Simulation summary

* rhombohedral Rb2TlGa3F12 (space group R-3m, no. 166): r2SCAN shifted to the HSE06 gap zero-frequency electronic refractive index 1.51, optical permittivity ε_opt 2.28, n(589 nm) 1.52, static electronic birefringence 0.018, refractive-index anisotropy at 589 nm 0.020, Abbe value 57
* beta-Na2CuP2O7: r2SCAN shifted to the HSE06 gap zero-frequency electronic refractive index 1.57, optical permittivity ε_opt 2.48, n(589 nm) 1.59, static electronic birefringence 0.025, refractive-index anisotropy at 589 nm 0.027, Abbe value 46